DFT results

We ran GGA-PBE on a (001)-oriented surface of CoB (Pnma) (thickness t = 3.9 Å) and found that its average DOS within approximately ±0.2 eV of the Fermi level is 1.252 states/eV per atom.

When a (11-20)-oriented surface of WTiC2 (R-3m) (thickness t = 9.1 Å) is calculated with RPBE, the average DOS within approximately ±0.2 eV of the Fermi level is 0.367 states/eV per atom.

When a (10-10) surface slab of Ru (thickness ~9 Å, Pt replacing the outermost Ru atoms) is calculated with GGA-PBE, the average DOS within approximately ±0.2 eV of the Fermi level is 1.362 states/eV per atom.

We ran GGA-PBEsol on the (100) surface of Ni2GaAs (Pmn21) (6.9 Å film) and found that its average DOS within approximately ±0.2 eV of the Fermi level is 0.541 states/eV per atom.

When a (110)-oriented surface of CoNiGeSi (P4mm) (thickness t = 8.9 Å) is calculated with GGA-PBE, the average DOS within approximately ±0.2 eV of the Fermi level is 0.592 states/eV per atom.

We ran GGA-PBE on the (010) surface of W3MoSi8 (Cmmm) (7.9 Å film) (remark: doubtful) and found that its average DOS within approximately ±0.2 eV of the Fermi level is 0.548 states/eV per atom.

When a (10-10)-oriented surface of ZrTi2 (P6/mmm) (thickness t = 16.1 Å) is calculated with GGA-PBEsol, the average DOS within approximately ±0.2 eV of the Fermi level is 1.358 states/eV per atom.

We ran GGA-PBE on a (010) surface slab of WZrSi2 (thickness ≈ 10 Å, indices referred to the ordered cell) and found that its average DOS within approximately ±0.2 eV of the Fermi level is 0.688 states/eV per atom.

When CoPtAl2 (P4/mmm) is calculated with LDA, the average DOS within approximately ±0.2 eV of the Fermi level is 0.485 states/eV per atom, the spin polarization ratio near the Fermi energy is -8.20 % and the maximum atom-resolved spin moment is 0.618 Bohr magnetons.

When a (110)-oriented surface of CrFeCoZn (F-43m) (thickness t = 8.2 Å) is calculated with GGA-PBEsol (remark: doubtful), the average DOS within approximately ±0.2 eV of the Fermi level is 1.120 states/eV per atom and the spin polarization ratio near the Fermi energy is -18.29 %.

When a (101)-oriented surface of theta-Al2Cu (thickness t = 9.4 Å) is calculated with rVV10, the average DOS within approximately ±0.2 eV of the Fermi level is 0.408 states/eV per atom.

We ran LDA on PtPdSi2 (Pmn21) and found that its average DOS within approximately ±0.2 eV of the Fermi level is 0.246 states/eV per atom.

We ran GGA-PBE on a (11-20)-oriented surface of AlB2 (P6/mmm) (thickness t = 6.0 Å) and found that its average DOS within approximately ±0.2 eV of the Fermi level is 0.233 states/eV per atom.

When a (111)-oriented surface of TiGa3 (Pm-3m) (thickness t = 4.5 Å) is calculated with r²SCAN, the average DOS within approximately ±0.2 eV of the Fermi level is 0.552 states/eV per atom.

When a (110)-oriented surface of Heusler LiAg2Sn (Fm-3m) (thickness t = 9.3 Å) is calculated with GGA-PBE, the average DOS within approximately ±0.2 eV of the Fermi level is 0.283 states/eV per atom.

When a 2D form of NbMoSe4 (Pmma) (4-layer stack) is calculated with LDA (remark: doubtful: the cell may not be fully relaxed), the average DOS within approximately ±0.2 eV of the Fermi level is 0.642 states/eV per atom.

When a (001) surface slab of MoAs (thickness ~10 Å, Nb replacing the outermost Mo atoms) is calculated with GGA-PBE, the average DOS within approximately ±0.2 eV of the Fermi level is 0.803 states/eV per atom.

When a (110) surface slab of VFe (thickness ~10 Å, Ti replacing the outermost V atoms) is calculated with GGA-PBEsol, the average DOS within approximately ±0.2 eV of the Fermi level is 0.950 states/eV per atom, the spin polarization ratio near the Fermi energy is 19.55 % and the maximum atom-resolved spin moment is 0.525 Bohr magnetons.

When rock-salt InP is calculated with revPBE, the average DOS within approximately ±0.2 eV of the Fermi level is 0.589 states/eV per atom and the average v_F is 6.675 10⁵ m/s.

We ran GGA-PBE on a (100)-oriented surface of CoPdSi2 (P21) (thickness t = 4.6 Å) and found that its average DOS within approximately ±0.2 eV of the Fermi level is 0.564 states/eV per atom.

When a (100) surface slab of YMnAl (approximately 10 Å thick, indexed in the ordered unit cell, with Pb on the outermost Al sites) is calculated with GGA-PBEsol, the average DOS within approximately ±0.2 eV of the Fermi level is 0.950 states/eV per atom, the spin polarization ratio near the Fermi energy is -29.62 % and the maximum atom-resolved spin moment is 2.700 Bohr magnetons.

We ran GGA-PBEsol on a (11-20)-oriented surface of hcp Al (thickness t = 5.7 Å) and found that its average DOS within approximately ±0.2 eV of the Fermi level is 0.482 states/eV per atom.

When a (11-20)-oriented surface of WC-type MoN (thickness t = 4.3 Å) is calculated with r²SCAN, the average DOS within approximately ±0.2 eV of the Fermi level is 0.720 states/eV per atom.

We ran LDA on the (110) surface of B2 AlRu (Pm-3m) (10.5 Å film) and found that its average DOS within approximately ±0.2 eV of the Fermi level is 0.932 states/eV per atom.